Computed values

orthorhombic BiCuTe2 (Pnma) by DFT-HSE06 -> computed least direct gap 1.09 eV, computed band gap with spin-orbit coupling 0.42 eV, computed least direct gap with spin-orbit coupling 0.53 eV